First-principles data

| crystal | space group | system | method | remark | result |
|---|---|---|---|---|---|
| Ba2SrCaS4 | P2/m | - | DFT-PBEsol | - | computed direct band gap 2.009 eV |
| beta-Mo₂HfO₈ | - | biaxially strained by -1% in the (001) plane | DFT-r2SCAN | - | strain energy 1.733 meV per atom; mean biaxial stress (tension positive) -2.192 GPa |
| Ru₅Ti | Cmmm | - | DFT-r2SCAN | - | cell parameter a 3.785 Å; b-axis lattice constant 11.77 Å; unit cell dimension c 3.768 Å; density 10.95 g/cm^3; avg. NN distance rNN 2.613 Å |
| AlB₂P₂Sb | P3m1 | - | HISS | - | min. optical phonon freq. at Γ (imag. as negative) 107.9 cm^-1 |
| SnCu₃ | P6₃/mmc | biaxially strained by +3% in the (112̄0) plane | DFT-HSE06 | without LO-TO splitting | highest phonon wavenumber at q = 0 (without LO–TO splitting) 195 cm^-1 |
| CuPtY₂ | Amm2 | - | DFT (LDA) | - | average DOS within approximately ±0.2 eV of the Fermi level 0.651 states/eV per atom; mean carrier speed at the Fermi energy 4.119 10⁵ m/s |
| Sr₂H₄Se₃S | Cm | - | r2SCAN+D3(BJ) | - | mean nearest-neighbor distance dNN(S) 1.343 Å; mean nearest-neighbor distance dNN(Se) 1.460 Å |
| Al₃InN₂As₂ | Cm | - | DFT-HSE06 | - | average DOS within approximately ±0.2 eV of the Fermi level 0.062 states/eV per atom |
| Zn₅BeS₄Te₂ | P3m1 | - | r2SCAN+SOC | doubtful: it includes the strain energy of another functional's geometry | E_f -0.79 eV/atom |
| half-Heusler RhScTe | - | biaxially strained by +2.25% in the (001) plane | DFT-HSE06 | - | computed Eg 0.80 eV |
| ZrIn₂F₆ | C2/m | +2% strain applied along the [100] axis | SCAN+rVV10 | - | computed direct band gap 3.403 eV |
| PdKCsI₂Cl₂ | P2/m | - | SevenNet-l3i5 (machine-learned potential) | - | bulk modulus K 10 GPa |
| Al₃Cu₂Sc | P6/mmm | - | DFT (LDA) | doubtful: it includes the strain energy of another functional's geometry | E_f -0.35 eV/atom |
| Al₄Se₃S₃ | Cm | -1% strain applied along the [001] axis | evGW0@PBEsol | - | computed direct band gap 2.622 eV |
| BaMg3La2 | P4/mmm | - | PBEsol+SOC | - | average DOS within approximately ±0.2 eV of the Fermi level 0.991 states/eV per atom |
| AgPdSc | Cmcm | +1.5% [010]/[100] shear strain | DFT-r2SCAN | - | average DOS within approximately ±0.2 eV of the Fermi level 0.464 states/eV per atom; strain energy 0.690 meV per atom; shear component of the stress tensor 0.847 GPa |